Simulation summary

Within r2SCAN, CaCl3F12 [No. 161] is found to have a Fermi-level density of states of 0.75 per eV per atom. Within r2SCAN, L12 TaRh3 is found to have a reflectance at 450 nm of 60 %, a reflectance at 550 nm of 64 %, a reflectance at 633 nm of 59 % and a reflectance at 650 nm of 57 %. Tl4I3Br [No. 13] was studied in r²SCAN+rVV10, where its first-neighbor distance r(Tl–Br) equals 3.32 Å and its first-neighbor distance r(Tl–I) equals 3.42 Å. Within r²SCAN+rVV10, francium rubidium hydride (Fr5RbH6) [No. 12] is found to have an electron m* at 10° relative to [101] of 0.41 m_0 and a conduction-band effective mass normal to that direction of 0.42 m_0.